First-principles data

Calculations on trigonal Y3Mg50Zr (space group P3m1) with r2SCAN meta-GGA yield a mean atomic volume of 23.4 Å3/atom. With r2SCAN meta-GGA, we obtain for trigonal CsPdRh2Te6 (space group P-31m) a magnetic moment of 0.00 Bohr magnetons per atom. With HSE06 with spin-orbit coupling where it matters, at 300 K, we obtain for triclinic CH3NH3TlGe2Cl6 (space group P1) (carriers: holes) a m*_DOS,h (HSE06) of 0.55 m_0. Calculations on orthorhombic Zr2Ge3 (space group Pmmn) with r2SCAN meta-GGA yield a formation energy per atom of -0.70 eV/atom. Calculations on higher manganese silicide Mn4Si7 with HSE06 hybrid DFT (remark: the magnetic order is undecided) yield a magnetic moment of 0.00 Bohr magnetons per atom. With r2SCAN+U, we obtain for triclinic Cs3InNb4W4O24 (space group P1) a density of 5.86 g cm⁻³ and a ΔE vs. competing phases of 17 meV atom⁻¹. With r2SCAN meta-GGA, we obtain for the (01-1) surface of Sb2O(SO4)(TeO3) (space group P-1) a specific surface energy of 0.38 J/m^2. Calculations on the (110) surface of Lu3Mg2GaGe2O12 (space group I41/acd) with r2SCAN meta-GGA yield a specific surface energy of 1.94 J/m^2.